Computed values

[PBE0-D3(BJ)//ωB97X-D3(BJ)] loss of neutral O₂CH on electron ionization of gas-phase Ni(O₂CH) to leave Ni⁺ and 2 free electrons (remark: not checked against measurements): thermochemical reaction threshold ΔE(0 K) = 11.68 eV
[r2SCAN+rVV10] RP-structured Sr₂TiO₄, (001) film, 0% epitaxial strain, I4/mmm phase, ideal RP cell axes, a ≤ b (remark: not checked against measurements): a = 3.876 Å, b = 3.876 Å, length of lattice vector c = 12.556 Å, cell volume divided by the number of formula units = 94.31 Å3, average cation–anion–cation bond angle between linked octahedra = 180.0 °
[ωB97M-V/SMD//B3LYP-D4] wet-etch step in which HBr in water breaks the Zr-O bond of the ZrO₂ cluster model Zr(OH)₃-OZr(OH)₃, 3 additional explicit water molecules, 1 M preassociated etchant, incoming ligand binds to the metal first (remark: this method missed its lab check; the metal has fewer neighbors than in many solids, so may react far more easily than its film; the metal may hold too few waters; ωB97M-V's barriers on metals are below measured ones; forms with a further bridge, which can be much lower, were left out): contribution of the gas-phase electronic energy to Δ‡G at T = 25 °C = 83.1 kJ mol⁻¹, continuum solvation component of the Gibbs free energy barrier at 25 °C = -31.6 kJ mol⁻¹, ΔZPE‡ at 25 °C = -0.7 kJ mol⁻¹, thermal contribution to the activation enthalpy (excluding zero-point energy) at 25 °C = -4.1 kJ mol⁻¹, activation entropy term −TΔS‡ at 25 °C = 7.2 kJ mol⁻¹
[ωB97M-V/SMD//B3LYP-D4] the aqueous cleavage of the Sn-O bond of Sn(OH)3-OZn(OH)(H2O)2 (a cluster model of an oxide of In, Ga, Zn or Sn, such as IGZO or ITO) by F⁻, 3 further explicit waters, etchant at 1 mol/L, a path on which the metal first binds the new group (remark: this method missed its lab check; includes the metal's uptake of water; the metal may hold too few waters; forms with a further bridge, which can be much lower, were left out): relative electronic energy of the pre-reactive complex (separated reactants set to zero) = -155.2 kJ mol⁻¹, electronic energy of the first transition state (Sn-F bond formation) relative to the separated reactants = -126.9 kJ mol⁻¹, electronic energy of the intermediate (bond intact, new non-water ligand on the metal) relative to separated reactants = -185.1 kJ mol⁻¹, TS2 electronic energy (Sn-O bond breaks, vs. free reactants) = -122.0 kJ mol⁻¹, electronic energy of the post-reaction complex with respect to the separated reactants = -160.9 kJ mol⁻¹
[ωB97M-V//ωB97X-D3(BJ)] reaction W(CO)₅(OH₂)(g) + e⁻ → W(CO)₅⁺(g) + H₂O(g) + 2e⁻ (remark: not checked against measurements; far from the other functionals): thermochemical reaction threshold ΔE(0 K) = 8.80 eV
[r2SCAN with spin–orbit coupling + Boltzmann transport with a constant relaxation time] Pt₅Al₃ (Pbam, no. 55), r²SCAN meta-GGA geometry, axes labelled b, a, c from longest to shortest (remark: the same calculation in r2SCAN missed its lab check on Hall coefficients for a constant mean free path): ordinary Hall coefficient R0 at 295 K in a weak field parallel to a (negative for electron-like carriers) = -8.20 ×10⁻¹⁰ m³/C, low-field ordinary Hall constant at 295 K for a field applied along the b direction (positive if hole-like) = -1.56 ×10⁻¹⁰ m³/C, ordinary weak-field Hall coefficient at 295 K with the field along the c axis (negative for electron-like carriers) = -0.271 ×10⁻¹⁰ m³/C, ordinary Hall effect (OHE) coefficient averaged over orientations at 295 K (weak field, negative for electrons) = -3.35 ×10⁻¹⁰ m³/C
[CCSD(T)//ωB97X-D3(BJ)] bond scission in a free Si(CF₃)Cl₂ molecule to form SiCl₂ and CF₃ (remark: not checked against measurements): D_0 = 1.69 eV
[r2SCAN molecular dynamics] initially bare TiN(100), then modified (added F: 5.6 per nm²), recoil ejection of TiF from the surface, kick along the outward normal to the group TiF as a whole, which has 5 Ti-N bonds to the surface and whose Ti lies 1.79 Å below the highest atom, 0.71 nm² cell at 0 K, one trajectory after a recoil of 8.993 eV: largest force drawing TiF back toward the surface = 4.67 eV/Å, distance risen by the TiF when the restoring force peaks = 1.29 Å, outgoing polar angle θ_out of TiF at the point of escape = 3 °, in-plane translational energy of TiF on leaving the surface = 0.00 eV, internal kinetic energy of TiF at the moment of escape = 0.01 eV, instantaneous kinetic energy of the substrate atoms as the TiF breaks clear = 0.67 eV
[ωB97M(2)//PBE0-D3(BJ)] gas-phase reaction TeHBr → TeH + Br (remark: spin-orbit coupling is treated only roughly): bond dissociation enthalpy (BDE) at 298 K = 200.9 kJ mol⁻¹
[r2SCAN with HSE06 band edges] zinc-blende AlP (F-43m), Sb on Al's site: highest stable charge state = 2 e, lowest thermodynamically stable charge state = 0.00 e
[PBEsol ΔSCF on r2SCAN+rVV10 geometries] amorphous Al₂O₃ surface at a coverage of 7.2 OH per nm², In atom (bonded to 3 C, and to O of the surface) of intact adsorbed InMe3, adsorbate coverage of 0.90 per nm² (remark: not checked against measurements; one small patch, and a learned potential made the glass; the surface is metastable, as it has a lower form; at best metastable, as a reacted form is lower; a bond of the surface opens): core-level shift (CLS) of In 3d5/2 relative to indium coordinated by 3 C in a free trimethylindium molecule = -2.04 eV
[HSE06 on r2SCAN geometries] amorphous oxide with a metal composition of In:Ga:Zn = 2:1:3, In atom (neighbours O at 2.08, 2.09, 2.18, 2.20 and 2.31 Å; H at 2.02 Å; nearest metal Zn at 3.00 Å; 2.02 Å from the defect) at interstitial H (charge 0; as H on metal; nearest metals Zn at 1.7 Å, In at 2.0 Å, Zn at 2.8 Å, Zn at 2.9 Å and Zn at 3.0 Å) (remark: a learned potential made the glass; the structure isn't a minimum in HSE06; this method's Ga and In couplings were 30 to 70% too small in two measured radicals; the isotropic part lacks core polarization; this form is never the stable one in HSE06): ¹¹⁵In Fermi contact hyperfine coupling = -163 MHz, ¹¹⁵In hyperfine coupling tensor principal component (smallest in magnitude) = -117 MHz, middle eigenvalue of the In-115 hyperfine matrix (ordered by magnitude) = -183 MHz, ¹¹⁵In HFCC (largest-magnitude principal component) = -187 MHz
[r2SCAN-D4//PBE0-D3(BJ)] the gas-phase reaction TaF4I → TaF3I + F: bond dissociation enthalpy (BDE) at 298 K = 574.2 kJ mol⁻¹
[HSE06 on r2SCAN geometries] a-InGaZnO₄ (cooling rate 3 K/ps), O atom (bonded to 2 In and 1 Ga at 1.93 to 2.21 Å), defect-free, melt-quenched sample 2 (remark: such values missed their lab check; a learned potential made the glass): ¹⁷O quadrupole coupling C_Q (eQV_zz/h) = 4.93 MHz
[harmonic transition-state theory on r2SCAN+rVV10//rev-vdW-DF2] reaction Mo((CH3)3CN)2(NH2)* → Mo((CH3)3CN)2(NH)* + H* on Mo/N-terminated β-Mo2N(001) (remark: the same calculation in rev-vdW-DF2 missed its lab check on barriers; the program warned about an electronic state): log10 of the forward rate constant in s⁻¹ at 200 °C = 3.0, log10 of the forward rate constant in s⁻¹ at 300 °C = 4.9, log10 of the forward rate constant in s⁻¹ at 400 °C = 6.3, common logarithm of the rate constant of the back reaction in s⁻¹ per site, at 300 °C and unit coverages = 2.1
[HSE06 on r2SCAN geometries] In-Ga-O in the amorphous phase (In:Ga at. ratio 2:1), In atom (bonded to 5 O; 3.34 Å from the defect) at interstitial H (charge -1; as H on metal; nearest metals In at 1.9 Å, In at 1.9 Å, Ga at 2.5 Å, Ga at 2.6 Å and In at 3.2 Å) (remark: such values missed their lab check, which had only other elements; a learned potential made the glass; usually not the lowest form at this charge; includes a lasting rearrangement of the glass): quadrupole coupling constant C_Q of ¹¹⁵In = 134 MHz